amorphous In-Zn oxide (In:Zn = 2:1), Zn atom (bonded to 4 O; 3.55 Å from the defect) at interstitial H (charge -1; as H on metal; nearest metals Zn at 1.6 Å, Zn at 2.4 Å, In at 2.7 Å, In at 3.3 Å and In at 3.4 Å) by HSE06 on r2SCAN geometries (remark: such values missed their lab check; a learned potential made the glass; usually not the lowest form at this charge; the sign means little, as η is near 1) => C_Q(⁶⁷Zn) -20.4 MHz
vacancy-compensated Sr-doped Hf₀.₅Zr₀.₅O₂ (monoclinic, P21/c) with 6.25% Sr on cation sites and 3.12% vacancies on O sites, clamped to the polar phase's (001) plane at +2% biaxial strain, in its own lowest orientation, one quasi-random Hf15Zr15Sr2O62 cell by DFT (r2SCAN) (remark: not checked against measurements) => orientationally averaged static dielectric constant, clamped cell 19.1, static permittivity normal to the film at fixed strain, with its long axis in the film's plane and its twofold axis in the film's plane 21.1, tr(ε_∞)/3 4.57, minimum principal value of the static relative permittivity tensor at fixed strain 16.3, intermediate principal component of the static permittivity tensor (clamped) 19.6, highest principal static relative permittivity at constant strain 21.2
reaction Cu(hfac)2* + H* → Cu(hfac)* + Hhfac* on Al/Cu-terminated η2-CuAl(001) (axes b < c < a), Hhfac: hexafluoroacetylacetone (enol), hfac: hexafluoroacetylacetonate by r2SCAN+rVV10//rev-vdW-DF2 (remark: the same calculation in rev-vdW-DF2 missed its lab check) => E_act vs. separately adsorbed reactants 1.69 eV
Be-for-Ta substitution in amorphous Ir₄₅Ta₅₅, mean over sites by RPBE on r2SCAN geometries (remark: not checked against measurements; a learned potential made the glass; only 2 sites gave a value) => E_sub (vs. bulk Be and bulk Ta) 0.08 eV
polar orthorhombic HfO₂ (space group 29) with cation-site Y at 12.5% and compensating O vacancies on 3.12% of the O sublattice, (001) film at +2% biaxial strain, one quasi-random Hf28Y4O62 cell by r2SCAN+rVV10 (remark: not checked against measurements) => computed bandgap energy (counting any defect levels) 4.23 eV
Sc/V co-doped orthorhombic Pbcn HfO₂ with 3.12% Sc and 3.12% V on the cation sites, stress-free, one quasi-random Hf30ScVO64 cell by r2SCAN+rVV10 => volume/cation 36.14 Å³
manganese at the symmetric [1̄11] tilt boundary Σ13 (431) of bcc molybdenum, substituting for Mo, 0.99 solute atoms per nm² by r2SCAN + Landauer transport (remark: this method missed its lab check on pure metals' clean boundaries; what a magnetic solute adds depends strongly on the functional; the functionals differ on the solute's moment; may not be converged) => RA_doped − RA_clean 0.036 fΩ m², areal resistance 0.846 fΩ m², electron reflection coefficient R (mean) 50.1 %, areal Landauer conductance 0.5917 ×10¹⁵ S/m²
hydroxylated monoclinic HfO2(001), with 7.6 bridging OH per nm², band of the antisymmetric Si-C stretch of CH3 bonded to Si (mixed with the rock of CH3 bonded to Si; 2 modes per cell) at the reacting site after the step O-H* + SiMe3(NMe2) → O-SiMe3* + HNMe2, 1.1 nm² cell by DFT-PBEsol (remark: the product may have lower forms) => mean bond distance of the stretching bonds 1.872 Å
single W adatom on Al(111) with Si in a quarter of its top layer by r2SCAN+rVV10 (remark: the added element's arrangement is assumed) => d_min(adatom–Si) at the saddle point of the lowest-energy hopping path 2.32 Å, z_TS − z_top(clean) for the lowest-barrier hop 1.71 Å, magnitude of the adatom's Hirshfeld magnetic moment (spin only) at the easiest hop's transition state 0.68 μ_B
hexagonal lanthanum oxide, Si_{La}-Zr_{La} complex, charge +1, spin 1/2, about Cs symmetry, nucleus: Zr with 5 O at 2.04 to 2.45 Å and 1 Si at 3.09 Å, part of the defect and with the most spin by hybrid DFT (HSE06) (remark: hardly checked against measurements for such a metal; this charge is never the stable one; the orbital term is left out, and may be large; the isotropic part lacks core polarization) => ⁹¹Zr dipolar hyperfine term T (A∥ = a_iso + 2T) -3.84 MHz
perovskite-phase CaTiO₃ with 2 neodymium substituted for calcium and 1 calcium vacancy for every 8 formula units, lowest arrangement found, stress-free, space group Pmm2, pseudocubic axes a ≤ b ≤ c by DFT (LDA) (remark: the same calculation in r2SCAN+rVV10 missed its lab check; the perovskite cell's tilts and polarity may come from its cation order; the cell is polar, so this may be a frozen ferroelectric's response) => soft phonon frequency for polarization along a 43 cm-1, soft-mode frequency (E ∥ b) 119 cm-1, soft-mode frequency along the c axis 89 cm-1, Δε_soft/ε_ion along a 0.44, Δε_soft/ε_ion along b 0.19, soft-mode fraction of the ionic dielectric constant along c 0.37
chlorinated α-phase Al₂O₃(0001) bearing 5.1 terminal chlorine (Cl) and 5.1 bridging OH groups per nm², surface Cl atom (bonded to Al, and to Hf of the adsorbate; accepting an H bond from O; 0.2 Å below the adsorbate-free surface's top heavy atom) beside the adsorbed product of the step O-H* + Hf(NEtMe)4 → O-Hf(NEtMe)3* + HNEtMe, coverage 0.73 per nm² by HSE06 ΔSCF on r2SCAN+rVV10 geometries (remark: its lab check passed, but had no case like this; the product may have lower forms) => Cl 2p3/2 BE (vs. E_vac of the adsorbate-free surface, one-point calibration to experiment) 205.57 eV
bare GaSb(110) surface, reaction As (adatom) + Sb (top layer) → As (top layer) + Sb (adatom) (incorporation of an adatom), 1.58 nm² cell by r2SCAN+rVV10 (remark: not checked against measurements; includes a rearrangement of the surface) => incorporation energy (negative if favourable) -0.27 eV
amorphous 1:4:1 indium-gallium-zinc oxide, Zn atom (bonded to 5 O; 2.91 Å from the defect) at an O vacancy holding one H (charge -1; as H on metal; the missing O was bonded to 2 Ga; nearest metals Ga at 1.9 Å, Ga at 2.3 Å, Zn at 2.6 Å, Ga at 2.9 Å and Zn at 3.0 Å) by DFT (r2SCAN) (remark: not checked against measurements; a learned potential made the glass; metals trap two of the electrons, and in HSE06 such forms are almost never as stable as charge +1; without the cell's charged background, about 0.2 eV higher per unit of positive charge; with the core hole its sign may differ) => Zn 1s XPS binding energy shift (initial-state approximation) referenced to the mean of all Zn sites in the defect-free film -0.29 eV, initial-state ΔBE(Zn 1s) vs. the same atom without the defect 0.26 eV
amorphous 3:2:1 indium-gallium-zinc oxide, Ga atom (bonded to 6 O at 1.91 to 2.16 Å), defect-free, quenched sample 5 by DFT (r2SCAN) (remark: such values missed their lab check; a learned potential made the glass) => nuclear quadrupole coupling constant C_Q of ⁷¹Ga 16.0 MHz, EFG asymmetry parameter η 0.86
4H-silicon carbide, Ga_{Si}-Ti_{Si} complex, 4H polytype, charge 0, spin 1/2, on the hexagonal site of Si and the quasi-cubic site of Si, about Cs symmetry, nucleus: Ti with 4 C at 1.97 to 2.01 Å, part of the defect, 3.7 Å from the atom with the most spin by DD-PBE0 on HSE06 geometries (remark: not checked against measurements; probably depends on the cell's size) => quadrupole coupling constant eQV_zz/h for titanium-47 15.1 MHz